Simulation summary

4H-SiC (space group P63mc), Cd on Si's site, 4H polytype, charge +1, spin 3/2, on the hexagonal site of Si, about C3v symmetry, nucleus: C with 4 Si at 1.88 to 1.89 Å, 2.88 Å from the atom with the most spin, mean of 3 alike, the higher in isotropic coupling's size of 2 such by DFT-HSE06 → principal ¹³C hyperfine value (smallest in size) 2.06 MHz, principal ¹³C hyperfine value (middle in size) 2.18 MHz, principal ¹³C hyperfine value (largest in size) 7.25 MHz, core-polarization part of the isotropic ¹³C hyperfine coupling -1.78 MHz
cubic diamond (carbon), substitutional Ni impurity, charge 0, spin 1, about C3v symmetry, nucleus: C with 4 C at 1.51 to 1.55 Å, 2.61 Å from the atom with the most spin, mean of 3 alike by DFT-HSE06 → principal ¹³C hyperfine value (smallest in size) 2.79 MHz, principal ¹³C hyperfine value (middle in size) 3.19 MHz, principal ¹³C hyperfine value (largest in size) 5.59 MHz, core-polarization part of the isotropic ¹³C hyperfine coupling -0.61 MHz